DFT results

Calculations on a defect pair of Zn on the Ga site and Zn on the Ga site (ZnGa–ZnGa) in monoclinic Ga1 In1 O4 Zn1 [P2/m] (Ga and Zn ordered in rows, charge 0, spin 1, about C2h symmetry, nucleus: Zn with 5 O at 1.96 to 2.20 Å, 2.04 Å from the atom with the most spin, mean of 4 alike) with DFT-HSE06 yield a zinc-67 nuclear quadrupole coupling constant (NQCC) of 14.9 MHz, an electric field gradient asymmetry parameter of 0.46, an atomic spin population (Voronoi partitioning) of -0.002 electrons, a s-projected spin magnetization within the atom's PAW sphere of -0.003 electrons, a p-orbital spin population in the atom's PAW sphere of -0.005 electrons and a N<sub>d</sub>↑ − N<sub>d</sub>↓ in the atom's PAW sphere of 0.006 electrons.